Simulation summary

MgZn₂O₃ (#156), substitutional N impurity at the O site (site 3 of 6), doped with 16.7% nitrogen by PBEsol -> a-axis lattice constant 3.230 Å, cell length c 15.78 Å, avg. dopant–NN distance (4 neighbors) 1.997 Å, relative variation of the volume per atom 0.157 %
BVS₄ (#82) by PET-OMat-S (machine-learned potential) -> lowest ω_opt(Γ) (< 0 if imaginary) 90.86 cm-1
BiInTe3 (C2/m), sheet, 2 layers by PBE+D3(BJ) (remark: doubtful: the cells may differ in a second way, such as a distortion that only some of them made, so their differences needn't come from the stated change) -> cleavage energy 0.44 J/m²
Hg₅Se₂Te₃ (#5) by PET-OMat-S+D3(BJ) (machine-learned potential) -> lowest ω_opt(Γ) (< 0 if imaginary) 20.26 cm-1
Heusler Co2FeGe (Fm-3m) by PBEsol -> volume per atom 11.3 Å3/atom
ZnCdO2 (P4/mmm) by PBEsol+D3(BJ) -> volume per atom 11.4 Å3/atom
InAl₂As₂Sb (#156) by PET-OMat-S (machine-learned potential) -> single-crystal elastic constant C44 29.01 GPa, Poisson's ratio (Hill) 0.265, Vickers hardness predicted by an empirical model 4.399 GPa
CoCuSn2 (P-3m1), (11-20) surface, 4.0 Å film by LDA (remark: doubtful) -> DOS near EF (about ±0.2 eV) 1.001 states/eV per atom
Sr₂CuO₃(001) surface (#71), 19.1 Å thin film by PBEsol (remark: doubtful: it includes the strain energy of another functional's geometry) -> surface formation energy 0.70 J/m²
EuO (Fm-3m), (110) surface, 3.5 Å film by MACE-MPA-0 (machine-learned potential) -> surface formation energy 0.75 J/m²
Hf₂ZrC₃ (#10) by PW91 -> DOS near EF (about ±0.4 eV) 0.145 states/eV per atom
ScBC (P63/mmc), neutral B vacancy, 24-atom cell, from the pure elements by PBEsol -> energy of formation 2.46 eV